First-principles data

| compound | symmetry | case | functional | remark | E_surf [J m-2] |
|---|---|---|---|---|---|
| Ba2CdAs2 (barium cadmium arsenide) | Pm | (10-1) face | DFT-r2SCAN | perhaps lowered by a distortion | 0.63 |
| BiGe2O6 | P-31m | (0001) face | r2SCAN+rVV10 | - | 1.34 |
| ZrNb8 | R-3 | (10-10) surface | DFT-r2SCAN | - | 2.10 |
| Be2NiO3 (beryllium nickel oxide) | P-4m2 | (116) face, non-spin-polarized | DFT-r2SCAN | - | 1.66 |
| LiMoOBrF4 | P1 | (1-11) surface | r2SCAN+rVV10 | - | 0.24 |
| Cd2SiAs4 | I-4 | (110) surface | DFT-r2SCAN | - | 0.15 |
| HgZnGeS4 | I-4 | (100) surface | DFT-r2SCAN | - | 0.57 |
| KAgTa2Si4O14 | P21 | (10-1) face | DFT-r2SCAN | perhaps lowered by a distortion | 1.20 |